Computed values

Calculations on tetragonal CaMg₂AsN in P4/mmm, tetragonal with r2SCAN with spin–orbit coupling yield a valence split off energy of 0.20 eV, a valence spin splitting of 0.00 meV, a valence spin splitting coefficient α of 0.00 eV Å, a conduction spin splitting of 0.00 meV and a conduction spin splitting coefficient α of 0.00 eV Å.
With r2SCAN with spin–orbit coupling, we obtain for monoclinic SrCa₅S₆ in C2/m, monoclinic a valence split off energy of 0.093 eV, a valence spin splitting of 0.00 meV, a valence spin splitting coefficient α of 0.00 eV Å, a conduction spin splitting of 0.00 meV and a conduction spin splitting coefficient α of 0.00 eV Å.
With r2SCAN with spin–orbit coupling, we obtain for tetragonal Ga₂SbAs in I-42d, tetragonal a valence split off energy of 0.52 eV, a valence spin splitting of 0.00 meV, a valence spin splitting coefficient α of 0.09 eV Å and a conduction spin splitting of 0.00 meV.
Calculations on Cs6BrF5 in C2/m with r2SCAN with spin–orbit coupling yield a valence split off energy of 0.29 eV, a valence spin splitting of 0.00 meV, a valence spin splitting coefficient α of 0.00 eV Å, a conduction spin splitting of 0.00 meV and a conduction spin splitting coefficient α of 0.00 eV Å.
Calculations on cubic CuCo₄GaSe₈ in F-43m, cubic with r2SCAN with spin–orbit coupling yield a valence split off energy of 0.39 eV, a valence spin splitting of 0.00 meV and a conduction spin splitting of 0.00 meV.
With r2SCAN with spin–orbit coupling, we obtain for orthorhombic Sr₂ZnP₂ in Ibam, orthorhombic a valence split off energy of 0.058 eV, a valence spin splitting of 0.00 meV, a valence spin splitting coefficient α of 0.00 eV Å, a conduction spin splitting of 0.00 meV and a conduction spin splitting coefficient α of 0.00 eV Å.
Calculations on monoclinic Na₃Y₂ScTe₆ in C2/m, monoclinic with r2SCAN with spin–orbit coupling yield a valence split off energy of 0.90 eV, a valence spin splitting of 0.00 meV, a valence spin splitting coefficient α of 0.00 eV Å, a conduction spin splitting of 0.00 meV and a conduction spin splitting coefficient α of 0.00 eV Å.
Calculations on Li3YS3 in R-3 with r2SCAN with spin–orbit coupling yield a valence split off energy of 0.095 eV, a valence spin splitting of 0.00 meV, a valence spin splitting coefficient α of 0.00 eV Å, a conduction spin splitting of 0.00 meV and a conduction spin splitting coefficient α of 0.00 eV Å.
Calculations on MgZn2S3 in Cmc21 with r2SCAN with spin–orbit coupling yield a valence split off energy of 0.062 eV, a valence spin splitting of 0.00 meV and a conduction spin splitting of 0.00 meV.
Calculations on LiTl2AgTe4 in I-4 with r2SCAN with spin–orbit coupling yield a valence split off energy of 0.71 eV, a valence spin splitting of 1 meV, a conduction spin splitting of 8 meV and a conduction spin splitting coefficient α of 0.78 eV Å.
Calculations on BaSc2Se4 in Cmcm with r2SCAN with spin–orbit coupling yield a valence split off energy of 0.36 eV, a valence spin splitting of 0.00 meV, a valence spin splitting coefficient α of 0.00 eV Å, a conduction spin splitting of 0.00 meV and a conduction spin splitting coefficient α of 0.00 eV Å.
With r2SCAN with spin–orbit coupling, we obtain for triclinic Ge₇Si₂₅ in P1, triclinic a valence split off energy of 0.10 eV, a valence spin splitting of 0.00 meV and a conduction spin splitting of 0.00 meV.
With r2SCAN with spin–orbit coupling, we obtain for trigonal CaZn₂As₂ in P-3m1, trigonal a valence split off energy of 0.29 eV, a valence spin splitting of 0.00 meV, a valence spin splitting coefficient α of 0.00 eV Å, a conduction spin splitting of 0.00 meV and a conduction spin splitting coefficient α of 0.00 eV Å.
Calculations on cubic Sr₂ZrGeO₆ in Fm-3m, cubic with r2SCAN with spin–orbit coupling yield a valence split off energy of 0.018 eV, a valence spin splitting of 0.00 meV, a valence spin splitting coefficient α of 0.00 eV Å, a conduction split off energy of 0.079 eV and a conduction spin splitting of 0.00 meV.
With r2SCAN with spin–orbit coupling, we obtain for LiAgTe in F-43m a valence split off energy of 0.59 eV, a valence spin splitting of 0.00 meV and a conduction spin splitting of 0.00 meV.
Calculations on hexagonal BaCl₂ with r2SCAN with spin–orbit coupling yield a valence split off energy of 0.18 eV, a valence spin splitting of 0.00 meV and a conduction spin splitting of 0.00 meV.
Calculations on rhombohedral YScSe₃ in R3, rhombohedral with r2SCAN with spin–orbit coupling yield a valence split off energy of 0.42 eV, a valence spin splitting of 0.00 meV, a valence spin splitting coefficient α of 0.05 eV Å and a conduction spin splitting of 5 meV.
With r2SCAN with spin–orbit coupling, we obtain for trigonal Ba₂SeCl₂ in P-3m1, trigonal a valence split off energy of 0.32 eV, a valence spin splitting of 0.00 meV, a valence spin splitting coefficient α of 0.00 eV Å, a conduction spin splitting of 0.00 meV and a conduction spin splitting coefficient α of 0.00 eV Å.
With r2SCAN with spin–orbit coupling, we obtain for orthorhombic NaCuSe₂ in Pnnm, orthorhombic a valence split off energy of 0.19 eV, a valence spin splitting of 0.00 meV, a valence spin splitting coefficient α of 0.00 eV Å, a conduction spin splitting of 0.00 meV and a conduction spin splitting coefficient α of 0.00 eV Å.
With r2SCAN with spin–orbit coupling, we obtain for NaCu3TiS4 in P-43m a valence split off energy of 0.062 eV, a valence spin splitting of 0.00 meV and a conduction spin splitting of 0.00 meV.
Calculations on Cs2RbIrO6 in Fm-3m with r2SCAN with spin–orbit coupling yield a valence split off energy of 0.018 eV, a valence spin splitting of 0.00 meV, a valence spin splitting coefficient α of 0.00 eV Å, a conduction spin splitting of 0.00 meV and a conduction spin splitting coefficient α of 0.00 eV Å.
Calculations on tetragonal InAlSb₂ in I-42d, tetragonal with r2SCAN with spin–orbit coupling yield a valence split off energy of 0.69 eV, a valence spin splitting of 0.00 meV and a conduction spin splitting of 0.00 meV.
With r2SCAN with spin–orbit coupling, we obtain for Rb3NbTe3Se in R3m a valence split off energy of 0.32 eV, a valence spin splitting of 0.00 meV and a conduction spin splitting of 0.00 meV.
With r2SCAN with spin–orbit coupling, we obtain for tetragonal Cd₂TeS in P-4m2, tetragonal a valence split off energy of 0.52 eV, a valence spin splitting of 0.00 meV and a conduction spin splitting of 0.00 meV.
With r2SCAN with spin–orbit coupling, we obtain for cubic Mg₃HgS₄ in P-43m, cubic a valence split off energy of 0.069 eV, a valence spin splitting of 0.00 meV and a conduction spin splitting of 0.00 meV.